DFT results

At the r²SCAN with HSE06 band edges level, the silicon self-interstitial (Si_{i}) in forsterite (Mg2O4Si) (remark: further charges may be stable) shows an unpaired-electron count n_unp at a net charge of +4 of 0.00, an unpaired-electron count n_unp at a net charge of +3 of 1, an unpaired-electron count n_unp at a net charge of +2 of 0.00, an unpaired-electron count n_unp at a net charge of +1 of 1 and an unpaired-electron count n_unp at a net charge of 0 of 0.00.